First-principles data

PBEsol on r²SCAN+rVV10 geometries predicts that perovskite-type SrTiO3 in which barium replaces 4 of the strontium atoms in 8 formula units (one quasi-random cell, (110) film at -2% biaxial strain, space group Ama2, pseudocubic axes a ≤ b) (remark: not checked against measurements; for one orientation of the dopants) has an average a-axis dynamical effective charge of strontium of 2.59 e, a mean Sr BEC along b of 2.59 e, a mean Z*_cc(Sr) of 2.58 e, an average a-axis dynamical effective charge of barium of 2.79 e, a mean Ba BEC along b of 2.79 e and a mean Z*_cc(Ba) of 2.77 e.